Calculated properties

| crystal | case | theory | remark | result |
|---|---|---|---|---|
| β-Ga2O3 (C2/m) with Ge on 4.17% of the Ga sites (1.6×10²¹ cm⁻³) | periodic array of neutral dopants, site beside 4 O, at the undoped r2SCAN lattice, site symmetry m, no spin-orbit coupling | LAK on r²SCAN geometries | the same calculation in HSE06 missed its lab check; another form is close in energy, and other methods may prefer it | Fermi level position above the VBM 4.451 eV; shift of the absorption edge to higher energy 1.219 eV; optical effective mass of electrons m*_opt 0.485 m0; bare free-carrier plasmon energy 2.12 eV |
| layered hexagonal (held flat) Ga0.75Sc0.25N with O on 12.5% of the anion sites and compensating vacancies on 4.17% of the cation sites | stress-free, one quasi-random Ga34Sc12N42O6 cell | r²SCAN+rVV10 | - | mean Bader charge on Ga atoms 1.71 e; mean Bader charge on Sc atoms 1.92 e; mean Bader charge on N atoms -1.74 e; mean Bader charge on O atoms -1.37 e |